DFT results

DFT (PBE) run on Zr3NiSi3 [C2/m, #12] finished: average volume per atom = 16.6 Å³ per atom
r2SCAN+SOC run on TiZrGe [Cmcm, #63], +1.2% equibiaxial strain in (001) (remark: doubtful: it includes the strain energy of another functional's geometry) finished: energy relative to the unstrained structure = -1.625 meV/atom